Simulation summary

Q: What does r2SCAN+U give for Er3Fe5O12 garnet?
A: The site moments without 4f moments (O) is 0.07 μB.

Task: estimate the r2SCAN+U result for HoNiO3 [Pnma].
Answer: site moments without 4f moments (Ni) 1.14 μB

Task: estimate the r2SCAN result for Na4DyPu3S8 [R-3m].
Answer: site moments without 4f moments (Pu) 4.74 μB

Q: What does r2SCAN+U give for HoMnO3 [Pnma]?
A: The site moments without 4f moments (Mn) is 3.34 μB.

Q: What does r2SCAN+U give for HoCoB5O10 [P21/c, monoclinic]?
A: The site moments without 4f moments (Co) is 2.62 μB.

Task: estimate the r2SCAN result for intermetallic NdMg2Ni9 [R-3m, rhombohedral].
Answer: site moments without 4f moments (Nd) -0.05 μB

Q: What does r2SCAN+rVV10 give for Rb2PmUTe4 [P2/m]?
A: The site moments without 4f moments (U) is 2.82 μB.

Task: estimate the r2SCAN+rVV10 result for NdPuSbI2 [P3m1, trigonal].
Answer: site moments without 4f moments (Pu) 5.23 μB and site moments without 4f moments (Sb) -0.06 μB

Task: estimate the r2SCAN result for holmium iron boride (HoFe2B2) [I4/mmm, tetragonal].
Answer: site moments without 4f moments (Ho) -0.06 μB, site moments without 4f moments (Fe) 1.77 μB and site moments without 4f moments (B) -0.15 μB

Task: estimate the r2SCAN+U+rVV10 result for cesium dysprosium manganese chloride (CsDyMnCl6) [P312, trigonal].
Answer: site moments without 4f moments (Mn) 4.51 μB

Q: What does r2SCAN+U give for samarium chromium oxide (SmCrO4) [I4122, tetragonal]?
A: The site moments without 4f moments (Cr) is 0.79 μB.

Q: What does r2SCAN+U give for thulium uranium oxide (Tm3U2O10) [C2/m, monoclinic]?
A: The site moments without 4f moments (U) is 0.53 μB.

Q: What does r2SCAN give for terbium titanium germanide (Tb2Ti3Ge4) [Pnma, orthorhombic]?
A: The site moments without 4f moments (Tb) is 0.05 μB.

Task: estimate the r2SCAN result for hcp Ho [P63/mmc, hexagonal].
Answer: site moments without 4f moments (Ho) 0.34 μB

Q: What does r2SCAN give for erbium rhodium boride (ErRh3B) [Pm-3m, cubic]?
A: The site moments without 4f moments (Rh) is 0.17 μB.

Task: estimate the r2SCAN result for intermetallic DyNi4Au [F-43m, cubic].
Answer: site moments without 4f moments (Dy) -0.06 μB and site moments without 4f moments (Ni) 0.42 μB